Simulation summary

SCAN run on tetragonal AlCs2H5 in P4/mmm finished: computed bandgap = 2.55 eV